DFT results

We ran HSE06 on orthorhombic IrPdYb (space group Imma) (remark: doubtful: it includes the strain energy of another functional's geometry) and found that its YbIr$_2$–YbPd$_2$ mixing energy (Fd$\bar{3}$m endmembers as reference) is 38.42 meV/atom.